First-principles data

formula & case & functional & remark & result \\
\hline
HBr adsorbed on a clean 4H-SiC (11$\bar{2}$0) slab & coverage 0.93 per nm², reacted: split into Br (on Si) and H (on C), 1 Br-H bond opened & r²SCAN+rVV10 & this method missed its lab check; other products may be lower & reactive adsorption energy from the gas (negative if exothermic) -3.30 eV \\
perovskite GdScO3 & (111) film at -2% biaxial strain, space group P21/c, pseudocubic axes a ≤ b ≤ c & PBEsol on r²SCAN+rVV10 geometries & not checked against measurements & mean Born effective charge Z*$_{aa}$ of Gd 3.53 e; average Born dynamical charge of Gd along b 4.05 e; Born effective charge along c averaged over all Gd ions 4.05 e; mean Born effective charge Z*$_{aa}$ of Sc 3.96 e; average Born dynamical charge of Sc along b 4.09 e; Born effective charge along c averaged over all Sc ions 4.09 e \\